Calculated properties

According to HISS, N on O's site in amorphous In-Ga-Zn oxide (In:Ga:Zn = 10:1:1) (mean over sites) (remark: a learned potential made the glass; not checked against measurements, and a related check on crystals missed; the sites that gave a value needn't be typical) has an energy of reaction of ½N2 with the oxygen vacancy of charge 0 to give a filled site of charge -1 (Fermi level at the bottom of the conduction band, negative if energetically favourable) of 0.36 eV and an energy of reaction of ½N2 with the oxygen vacancy of charge +2 to give a filled site of charge -1 (Fermi level at the bottom of the conduction band, negative if energetically favourable) of 0.06 eV. According to HSE06 (relaxed in HSE06), F_O in amorphous Ga-Zn oxide (Ga:Zn = 5:1) (at an O site with original Ga–O bond lengths of 1.81, 1.87 and 1.96 Å) (remark: a learned potential made the glass; not checked against measurements; one site in one model) has an energy of reaction of ½F2 with the oxygen vacancy of charge 0 to give a filled site of charge +1 (Fermi level at the bottom of the conduction band, negative if energetically favourable) of -3.51 eV and an energy of reaction of ½F2 with the oxygen vacancy of charge +2 to give a filled site of charge +1 (Fermi level at the bottom of the conduction band, negative if energetically favourable) of -5.26 eV. At the hybrid DFT (HSE06) level, fluorine substituting for oxygen in amorphous InGaZnO4 (on O site, pre-defect bond distances 1.97 Å to Zn and 2.06/2.20/2.21 Å to In) (remark: a learned potential made the glass; not checked against measurements; one site in one model) shows an energy of reaction of ½F2 with the oxygen vacancy of charge 0 to give a filled site of charge +1 (Fermi level at the bottom of the conduction band, negative if energetically favourable) of -3.48 eV and an energy of reaction of ½F2 with the oxygen vacancy of charge +2 to give a filled site of charge +1 (Fermi level at the bottom of the conduction band, negative if energetically favourable) of -3.94 eV. According to DD-PBE0, F_O in amorphous In-Ga oxide (In:Ga = 3:1) (on O site, pre-defect bond distances 2.01 Å to Ga and 2.07/2.08/2.28 Å to In) (remark: a learned potential made the glass; not checked against measurements; one site in one model) has an energy of reaction of ½F2 with the oxygen vacancy of charge 0 to give a filled site of charge +1 (Fermi level at the bottom of the conduction band, negative if energetically favourable) of -3.70 eV and an energy of reaction of ½F2 with the oxygen vacancy of charge +2 to give a filled site of charge +1 (Fermi level at the bottom of the conduction band, negative if energetically favourable) of -3.72 eV. According to DD-PBE0, F on O's site in amorphous In-Ga-Zn oxide (In:Ga:Zn = 1:2:1) (at an O site originally bonded to Zn at 1.93 Å, Zn at 1.94 Å, Zn at 2.01 Å, Ga at 2.02 Å) (remark: a learned potential made the glass; not checked against measurements; one site in one model) has an energy of reaction of ½F2 with the oxygen vacancy of charge 0 to give a filled site of charge +1 (Fermi level at the bottom of the conduction band, negative if energetically favourable) of -4.32 eV and an energy of reaction of ½F2 with the oxygen vacancy of charge +2 to give a filled site of charge +1 (Fermi level at the bottom of the conduction band, negative if energetically favourable) of -4.91 eV. At the hybrid DFT (HSE06) level, F_O in amorphous In-Ga-Zn-O (In:Ga:Zn = 5:1:6) (where the host O had one 1.84 Å bond to Ga and two bonds to In of 2.06 and 2.16 Å) (remark: a learned potential made the glass; not checked against measurements; one site in one model; includes a lasting rearrangement of the glass) shows an energy of reaction of ½F2 with the oxygen vacancy of charge 0 to give a filled site of charge +1 (Fermi level at the bottom of the conduction band, negative if energetically favourable) of -3.53 eV and an energy of reaction of ½F2 with the oxygen vacancy of charge +2 to give a filled site of charge +1 (Fermi level at the bottom of the conduction band, negative if energetically favourable) of -4.25 eV. At the DFT (r2SCAN) level, F_O in amorphous Ga-Zn oxide (Ga:Zn = 2:1) (at an O site with original bond lengths of 1.80 and 1.84 Å (Ga–O) and 2.13 Å (Zn–O)) (remark: a learned potential made the glass; not checked against measurements; one site in one model) shows an energy of reaction of ½F2 with the oxygen vacancy of charge 0 to give a filled site of charge +1 (Fermi level at the bottom of the conduction band, negative if energetically favourable) of -3.82 eV and an energy of reaction of ½F2 with the oxygen vacancy of charge +2 to give a filled site of charge +1 (Fermi level at the bottom of the conduction band, negative if energetically favourable) of -4.26 eV. According to HSE06 (relaxed in HSE06), N on O's site in amorphous In-Ga-Zn oxide (In:Ga:Zn = 1:1:2) (at an O site originally bonded to Zn at 1.92 Å, Zn at 1.95 Å, In at 2.11 Å) (remark: a learned potential made the glass; not checked against measurements, and a related check on crystals missed; one site in one model) has an energy of reaction of ½N2 with the oxygen vacancy of charge 0 to give a filled site of charge -1 (Fermi level at the bottom of the conduction band, negative if energetically favourable) of 0.79 eV and an energy of reaction of ½N2 with the oxygen vacancy of charge +2 to give a filled site of charge -1 (Fermi level at the bottom of the conduction band, negative if energetically favourable) of 0.46 eV. At the HISS level, F_O in amorphous In-Ga-Zn-O (In:Ga:Zn = 3:1:1) (O site, d(O–Zn) = 2.00, 2.06 Å and d(O–In) = 2.12, 2.21 Å in the pristine structure) (remark: a learned potential made the glass; not checked against measurements; one site in one model) shows an energy of reaction of ½F2 with the oxygen vacancy of charge 0 to give a filled site of charge +1 (Fermi level at the bottom of the conduction band, negative if energetically favourable) of -5.14 eV and an energy of reaction of ½F2 with the oxygen vacancy of charge +2 to give a filled site of charge +1 (Fermi level at the bottom of the conduction band, negative if energetically favourable) of -5.32 eV. At the hybrid DFT (HSE06) level, N_O in amorphous In-Ga oxide (In:Ga = 1:5) (O site, d(O–Ga) = 1.91, 2.06, 2.07 Å and d(O–In) = 2.33 Å in the defect-free cell) (remark: a learned potential made the glass; not checked against measurements, and a related check on crystals missed; one site in one model) shows an energy of reaction of ½N2 with the oxygen vacancy of charge 0 to give a filled site of charge -1 (Fermi level at the bottom of the conduction band, negative if energetically favourable) of -0.72 eV and an energy of reaction of ½N2 with the oxygen vacancy of charge +2 to give a filled site of charge -1 (Fermi level at the bottom of the conduction band, negative if energetically favourable) of -1.05 eV. According to hybrid DFT (HSE06), N_O in amorphous In-Zn oxide (In:Zn = 1:3) (site-averaged) (remark: a learned potential made the glass; not checked against measurements, and a related check on crystals missed; the sites that gave a value needn't be typical) has an energy of reaction of ½N2 with the oxygen vacancy of charge 0 to give a filled site of charge -1 (Fermi level at the bottom of the conduction band, negative if energetically favourable) of 0.58 eV and an energy of reaction of ½N2 with the oxygen vacancy of charge +2 to give a filled site of charge -1 (Fermi level at the bottom of the conduction band, negative if energetically favourable) of 0.98 eV. According to DFT (r2SCAN), F_O in amorphous Ga-Zn oxide (Ga:Zn = 1:5) (O site originally coordinated by four Zn atoms at 1.93, 1.95, 1.95 and 2.02 Å) (remark: a learned potential made the glass; not checked against measurements; one site in one model) has an energy of reaction of ½F2 with the oxygen vacancy of charge 0 to give a filled site of charge +1 (Fermi level at the bottom of the conduction band, negative if energetically favourable) of -4.13 eV and an energy of reaction of ½F2 with the oxygen vacancy of charge +2 to give a filled site of charge +1 (Fermi level at the bottom of the conduction band, negative if energetically favourable) of -5.63 eV. According to DD-PBE0, N on O's site in amorphous In-Ga oxide (In:Ga = 1:2) (at an O site originally bonded to Ga at 1.78 Å, In at 2.05 Å, In at 2.12 Å) (remark: a learned potential made the glass; not checked against measurements, and a related check on crystals missed; one site in one model) has an energy of reaction of ½N2 with the oxygen vacancy of charge 0 to give a filled site of charge -1 (Fermi level at the bottom of the conduction band, negative if energetically favourable) of 0.48 eV and an energy of reaction of ½N2 with the oxygen vacancy of charge +2 to give a filled site of charge -1 (Fermi level at the bottom of the conduction band, negative if energetically favourable) of -1.94 eV. At the hybrid DFT (HSE06) level, F_O in amorphous In-Ga-Zn-O (In:Ga:Zn = 3:2:1) (oxygen position formerly bound to gallium (1.82 Å), zinc (1.88 Å) and indium (2.14 Å)) (remark: a learned potential made the glass; not checked against measurements; one site in one model) shows an energy of reaction of ½F2 with the oxygen vacancy of charge 0 to give a filled site of charge +1 (Fermi level at the bottom of the conduction band, negative if energetically favourable) of -4.51 eV and an energy of reaction of ½F2 with the oxygen vacancy of charge +2 to give a filled site of charge +1 (Fermi level at the bottom of the conduction band, negative if energetically favourable) of -4.47 eV. At the HISS level, N_O in amorphous In-Ga-Zn-O (In:Ga:Zn = 5:1:3) (oxygen position formerly bound to gallium (1.79 Å), zinc (1.88 Å) and indium (2.10 Å)) (remark: a learned potential made the glass; not checked against measurements, and a related check on crystals missed; one site in one model) shows an energy of reaction of ½N2 with the oxygen vacancy of charge 0 to give a filled site of charge -1 (Fermi level at the bottom of the conduction band, negative if energetically favourable) of 1.10 eV and an energy of reaction of ½N2 with the oxygen vacancy of charge +2 to give a filled site of charge -1 (Fermi level at the bottom of the conduction band, negative if energetically favourable) of 1.10 eV. According to DD-PBE0, F_O in amorphous In-Zn oxide (In:Zn = 1:1) (site-averaged) (remark: a learned potential made the glass; not checked against measurements) has an energy of reaction of ½F2 with the oxygen vacancy of charge +2 to give a filled site of charge +1 (Fermi level at the bottom of the conduction band, negative if energetically favourable) of -4.53 eV. At the HISS level, F_O in amorphous In-Ga-Zn-O (In:Ga:Zn = 1:4:1) (oxygen position formerly bound to two zinc atoms at 1.96 and 1.98 Å, gallium at 2.02 Å and indium at 2.17 Å) (remark: a learned potential made the glass; not checked against measurements; one site in one model) shows an energy of reaction of ½F2 with the oxygen vacancy of charge 0 to give a filled site of charge +1 (Fermi level at the bottom of the conduction band, negative if energetically favourable) of -4.49 eV and an energy of reaction of ½F2 with the oxygen vacancy of charge +2 to give a filled site of charge +1 (Fermi level at the bottom of the conduction band, negative if energetically favourable) of -5.61 eV. According to hybrid DFT (HSE06), Cl_O in amorphous In-Zn oxide (In:Zn = 5:1) (at an O site with original In–O bond lengths of 2.04, 2.07 and 2.11 Å) (remark: a learned potential made the glass; not checked against measurements; one site in one model) has an energy of reaction of ½Cl2 with the oxygen vacancy of charge 0 to give a filled site of charge +1 (Fermi level at the bottom of the conduction band, negative if energetically favourable) of -1.91 eV and an energy of reaction of ½Cl2 with the oxygen vacancy of charge +2 to give a filled site of charge +1 (Fermi level at the bottom of the conduction band, negative if energetically favourable) of -1.73 eV. According to DFT (r2SCAN), Cl_O in amorphous In-Ga-Zn-O (In:Ga:Zn = 4:1:1) (on O site, pre-defect bond distances 1.96 Å to Zn and 2.09/2.14/2.20 Å to In) (remark: a learned potential made the glass; not checked against measurements; one site in one model; includes a lasting rearrangement of the glass) has an energy of reaction of ½Cl2 with the oxygen vacancy of charge 0 to give a filled site of charge +1 (Fermi level at the bottom of the conduction band, negative if energetically favourable) of -2.08 eV and an energy of reaction of ½Cl2 with the oxygen vacancy of charge +2 to give a filled site of charge +1 (Fermi level at the bottom of the conduction band, negative if energetically favourable) of -1.30 eV. At the hybrid DFT (HSE06) level, F_O in amorphous In-Ga-Zn-O (In:Ga:Zn = 2:3:1) (where the host O had one 1.87 Å bond to Ga and two bonds to In of 2.12 and 2.14 Å) (remark: a learned potential made the glass; not checked against measurements; one site in one model) shows an energy of reaction of ½F2 with the oxygen vacancy of charge 0 to give a filled site of charge +1 (Fermi level at the bottom of the conduction band, negative if energetically favourable) of -4.14 eV and an energy of reaction of ½F2 with the oxygen vacancy of charge +2 to give a filled site of charge +1 (Fermi level at the bottom of the conduction band, negative if energetically favourable) of -4.38 eV. According to HSE06 (relaxed in HSE06), F_O in amorphous In-Ga-Zn-O (In:Ga:Zn = 1:3:2) (on O site, pre-defect bond distances 1.82 Å to Ga and 1.99/2.00/2.02 Å to Zn) (remark: a learned potential made the glass; not checked against measurements; one site in one model) has an energy of reaction of ½F2 with the oxygen vacancy of charge 0 to give a filled site of charge +1 (Fermi level at the bottom of the conduction band, negative if energetically favourable) of -4.20 eV and an energy of reaction of ½F2 with the oxygen vacancy of charge +2 to give a filled site of charge +1 (Fermi level at the bottom of the conduction band, negative if energetically favourable) of -4.64 eV. At the HSE06 (relaxed in HSE06) level, F on O's site in amorphous In-Ga-Zn oxide (In:Ga:Zn = 4:2:3) (at an O site originally bonded to Ga at 1.88 Å, Zn at 2.05 Å, Zn at 2.06 Å, In at 2.41 Å) (remark: a learned potential made the glass; not checked against measurements; one site in one model) shows an energy of reaction of ½F2 with the oxygen vacancy of charge 0 to give a filled site of charge +1 (Fermi level at the bottom of the conduction band, negative if energetically favourable) of -4.32 eV and an energy of reaction of ½F2 with the oxygen vacancy of charge +2 to give a filled site of charge +1 (Fermi level at the bottom of the conduction band, negative if energetically favourable) of -4.84 eV. At the DD-PBE0 level, Cl on O's site in amorphous In-Zn oxide (In:Zn = 2:1) (at an O site originally bonded to In at 2.10 Å, In at 2.18 Å, In at 2.26 Å, In at 2.26 Å) (remark: a learned potential made the glass; not checked against measurements; one site in one model) shows an energy of reaction of ½Cl2 with the oxygen vacancy of charge 0 to give a filled site of charge +1 (Fermi level at the bottom of the conduction band, negative if energetically favourable) of -2.19 eV and an energy of reaction of ½Cl2 with the oxygen vacancy of charge +2 to give a filled site of charge +1 (Fermi level at the bottom of the conduction band, negative if energetically favourable) of -1.99 eV. According to HSE06 (relaxed in HSE06), F_O in amorphous In-Ga-Zn-O (In:Ga:Zn = 2:1:3) (at an O site originally bonded to Ga at 1.84 Å, Zn at 2.00 Å, Ga at 2.15 Å, In at 2.18 Å) (remark: a learned potential made the glass; not checked against measurements; one site in one model) has an energy of reaction of ½F2 with the oxygen vacancy of charge 0 to give a filled site of charge +1 (Fermi level at the bottom of the conduction band, negative if energetically favourable) of -4.30 eV. According to hybrid DFT (HSE06), Cl_O in amorphous In-Ga-Zn-O (In:Ga:Zn = 2:1:1) (O site originally coordinated by four In atoms at 2.10, 2.17, 2.19 and 2.38 Å) (remark: a learned potential made the glass; not checked against measurements; one site in one model) has an energy of reaction of ½Cl2 with the oxygen vacancy of charge 0 to give a filled site of charge +1 (Fermi level at the bottom of the conduction band, negative if energetically favourable) of -1.71 eV and an energy of reaction of ½Cl2 with the oxygen vacancy of charge +2 to give a filled site of charge +1 (Fermi level at the bottom of the conduction band, negative if energetically favourable) of -2.43 eV. At the HISS level, Cl_O in amorphous In-Ga-Zn-O (In:Ga:Zn = 1:3:6) (where the host O had one 1.82 Å bond to Ga and two bonds to Zn of 1.87 and 1.94 Å) (remark: a learned potential made the glass; not checked against measurements; one site in one model) shows an energy of reaction of ½Cl2 with the oxygen vacancy of charge 0 to give a filled site of charge +1 (Fermi level at the bottom of the conduction band, negative if energetically favourable) of -0.72 eV and an energy of reaction of ½Cl2 with the oxygen vacancy of charge +2 to give a filled site of charge +1 (Fermi level at the bottom of the conduction band, negative if energetically favourable) of -2.65 eV. At the DFT (r2SCAN) level, Cl_O in amorphous Ga-Zn oxide (Ga:Zn = 1:1) (O site, d(O–Ga) = 1.92, 1.96 Å and d(O–Zn) = 2.00, 2.21 Å in the pristine structure) (remark: a learned potential made the glass; not checked against measurements; one site in one model) shows an energy of reaction of ½Cl2 with the oxygen vacancy of charge 0 to give a filled site of charge +1 (Fermi level at the bottom of the conduction band, negative if energetically favourable) of -2.95 eV and an energy of reaction of ½Cl2 with the oxygen vacancy of charge +2 to give a filled site of charge +1 (Fermi level at the bottom of the conduction band, negative if energetically favourable) of -3.28 eV. At the hybrid DFT (HSE06) level, N on O's site in amorphous In-Ga oxide (In:Ga = 1:1) (at an O site originally bonded to Ga at 1.83 Å, In at 2.09 Å, In at 2.10 Å) (remark: a learned potential made the glass; not checked against measurements, and a related check on crystals missed; one site in one model) shows an energy of reaction of ½N2 with the oxygen vacancy of charge 0 to give a filled site of charge -1 (Fermi level at the bottom of the conduction band, negative if energetically favourable) of 0.32 eV and an energy of reaction of ½N2 with the oxygen vacancy of charge +2 to give a filled site of charge -1 (Fermi level at the bottom of the conduction band, negative if energetically favourable) of 0.95 eV. According to DFT (r2SCAN), fluorine substituting for oxygen in amorphous In2O3 (O site originally coordinated by four In atoms at 2.09, 2.14, 2.21 and 2.27 Å) (remark: a learned potential made the glass; not checked against measurements; one site in one model) has an energy of reaction of ½F2 with the oxygen vacancy of charge 0 to give a filled site of charge +1 (Fermi level at the bottom of the conduction band, negative if energetically favourable) of -5.17 eV and an energy of reaction of ½F2 with the oxygen vacancy of charge +2 to give a filled site of charge +1 (Fermi level at the bottom of the conduction band, negative if energetically favourable) of -4.31 eV. At the hybrid DFT (HSE06) level, N on O's site in amorphous In-Zn oxide (In:Zn = 1:2) (at an O site originally bonded to Zn at 2.02 Å, Zn at 2.04 Å, In at 2.09 Å, In at 2.16 Å) (remark: a learned potential made the glass; not checked against measurements, and a related check on crystals missed; one site in one model) shows an energy of reaction of ½N2 with the oxygen vacancy of charge 0 to give a filled site of charge -1 (Fermi level at the bottom of the conduction band, negative if energetically favourable) of 1.24 eV and an energy of reaction of ½N2 with the oxygen vacancy of charge +2 to give a filled site of charge -1 (Fermi level at the bottom of the conduction band, negative if energetically favourable) of 1.78 eV. According to HSE06 (relaxed in HSE06), N_O in amorphous In-Zn oxide (In:Zn = 1:5) (O site originally coordinated by four Zn atoms at 1.95, 1.96, 1.96 and 2.01 Å) (remark: a learned potential made the glass; not checked against measurements, and a related check on crystals missed; one site in one model) has an energy of reaction of ½N2 with the oxygen vacancy of charge 0 to give a filled site of charge -1 (Fermi level at the bottom of the conduction band, negative if energetically favourable) of 0.37 eV and an energy of reaction of ½N2 with the oxygen vacancy of charge +2 to give a filled site of charge -1 (Fermi level at the bottom of the conduction band, negative if energetically favourable) of 1.00 eV.